Computed values

With r²SCAN, we obtain for monoclinic Li2SnO3 a density of 5.03 g/cm³, an energy above competing phases of -45 meV/atom and a cohesive energy of 4.55 eV/atom. Measurements on it find a density of 4.98 g/cm³ (β, single crystal, X-ray density, X-ray diffraction).

With PBEsol, we obtain for AlN: AlN with 1 O and 2 Si added, and 2 Al removed, in charge state −2, structure 1472f3 an energy from the start of -1.62 eV.